Calculated properties

With HSE06 ΔSCF on r2SCAN geometries, we obtain for Ag on Zn's site next to S on O's site in wurtzite ZnO [P63mc] (charge +3, atom: O with 1 S at 1.62 Å and 1 Zn at 2.14 Å, 1.6 Å from the defect) (remark: such values missed their lab check) a core-level O 1s binding-energy shift (relative to the perfect crystal) of 3.14 eV. With rev-vdW-DF2//r2SCAN+rVV10, we obtain for the etch step *IrCl3 + *Cl → IrCl4(g) (the Ir is an adatom, and takes Cl from the terrace) on Ir(111) with 5.9 Cl per nm² on its terrace (1.02 nm² cell) (remark: not checked against measurements; the open-shell product is less sure) an overall barrier (largest rise from any state to a later one, desorption included) of 4.20 eV. Calculations on a single Ti-for-Ir substitution 0.6 Å under the terminating Si plane of IrSi(011) (b < a < c setting) with rev-vdW-DF2 (remark: this method missed its lab check on pure metals) yield a substitution energy (Ti taken from solid Ti, Ir returned to solid Ir) of 0.16 eV and a segregation energy (from the like site 3.5 Å deep, negative if this site is favored) of 0.32 eV. With optB88-vdW//rev-vdW-DF2, we obtain for the SiO(a) → O(a) + Si(a) dissociation step on the Al/Ir-terminated IrAl(110) facet (remark: the same calculation in rev-vdW-DF2 missed its lab check; a pose that displaces a surface atom is lower; only an estimate, as no saddle converged) an activation barrier from the adsorbed reactant of 0.38 eV. With transition-state theory on r2SCAN+rVV10, we obtain for the reaction SiH2Cl2(g) → SiHCl2* + H* (dissociative adsorption) at the two atoms of one dimer (bare Si and bare Si) on bare Si(001)-2×1 surface with one Ge atom occupying the closest equivalent top-layer position that has no bond to the site (2.36 nm² surface cell) (remark: this method missed its lab check on barriers) a log10 of the rate constant of crossing the barrier in s⁻¹ (from the adsorbed state, 800 °C) of 10.8 and a log10 of the rate constant of crossing the barrier in s⁻¹ (from the adsorbed state, 1000 °C) of 11.0. Calculations on an O atom (bonded to 2 In and 1 Ga; 3.39 Å from the defect) at an O vacancy (charge 0; the missing O was bonded to 1 In and 2 Ga; nearest metals Ga at 1.5 Å, In at 1.7 Å, Ga at 2.9 Å, In at 3.0 Å and Zn at 3.2 Å) in a-In–Ga–Zn–O with cation ratio In:Ga:Zn = 4:2:3 with LAK on r2SCAN geometries (remark: such values missed their lab check; a learned potential made the glass) yield a quadrupole coupling C_Q of ¹⁷O of 4.13 MHz. With ωB97X-D3(BJ), we obtain for gaseous Rh(SiH3)⁻ (doublet, anion of: (silyl)rhodium) a Rh-Si distance of 2.234 Å. With a collision-limit estimate on r2SCAN-D4//PBE0-D3(BJ), we obtain for the gas-phase reaction ReCp(CO)2(PF3) → ReCp(CO)(PF3) + CO (remark: not checked against measurements) a log10 of an upper bound on the high-pressure rate constant in s⁻¹ (200 °C) of -17.1, a log10 of an upper bound on the high-pressure rate constant in s⁻¹ (300 °C) of -11.0 and a log10 of an upper bound on the high-pressure rate constant in s⁻¹ (400 °C) of -6.7. Calculations on Co6 cluster on Pt(111) (most stable horizontal arrangement) with r2SCAN+rVV10 (remark: includes a change of the slab's own moment) yield a shortest Co-Co distance within the cluster of 2.42 Å, a shortest distance to a surface Pt atom of 2.44 Å, a net Bader charge on the cluster of 2.11 e, a net Hirshfeld spin moment on the cluster of 13.2 μB and an adhesion energy against the free cluster frozen in this shape (positive if bound) of 14.70 eV. With ωB97M-V/SMD//B3LYP-D4, we obtain for the HF pathway for Si–O cleavage of the SiO_xN_y model cluster Si(NH2)2(OH)-OSiH3 in water (3 extra explicit H2O, [etchant] = 1 M, associative pathway) (remark: this method missed its lab check) a Gibbs energy of the reactant complex relative to the separated reactants (25 °C) of -1.1 kJ/mol, a Gibbs energy of the first transition state relative to the separated reactants (Si-O forms, 25 °C) of 25.8 kJ/mol, a Gibbs energy of the first intermediate relative to the separated reactants (adduct, 25 °C) of 0.2 kJ/mol, a Gibbs energy of the second transition state relative to the separated reactants (2 H transfers, 25 °C) of 14.4 kJ/mol, a Gibbs energy of the second intermediate relative to the separated reactants (adduct, 25 °C) of -3.4 kJ/mol and a Gibbs energy of the third transition state relative to the separated reactants (3 H transfers, 25 °C) of 13.9 kJ/mol. Calculations on an O atom (bonded to 1 In, 1 Ga and 1 Zn; 2.65 Å from the defect) at an O vacancy (charge +2; the missing O was bonded to 1 In, 1 Ga and 2 Zn; nearest metals Zn at 2.1 Å, Zn at 2.2 Å, In at 2.4 Å, Ga at 2.5 Å and In at 3.0 Å) in a-In–Ga–Zn–O with cation ratio In:Ga:Zn = 2:1:3 with DFT-r2SCAN (remark: not checked against measurements; a learned potential made the glass; without the cell's charged background, about 0.2 eV higher per unit of positive charge; with the core hole its sign may differ) yield an initial-state O 1s binding-energy shift (relative to its element's mean in the defect-free film) of -0.05 eV and an initial-state O 1s binding-energy shift (relative to the same atom without the defect) of 0.63 eV. Calculations on the reaction Hf(NMe2)4 → HfC8H24N4(H)* (in which the surface's O-H bond parts, with what it took from the surface in brackets; Hf(NMe2)4 = tetrakis(dimethylamido)hafnium) at a full inhibitor layer of (diethylamino)trimethylsilane (bound by SiMe3(NEt2) + H* → SiC3H9* + C4H11N; 2.5 per nm²) on OH-terminated amorphous HfO2 (6.7 OH nm⁻²) (1.19 nm² supercell) with optB88-vdW//r2SCAN+rVV10 (remark: not checked against measurements; a product has no bond to the surface, and might desorb; one patch of a glass that a learned potential made) yield a reaction energy (from the separated reactants to the adsorbed products) of -1.08 eV.